DFT results

r2SCAN+rVV10 run on triclinic WTe₃O₁₂ [P1̄] finished: K0 = 105 GPa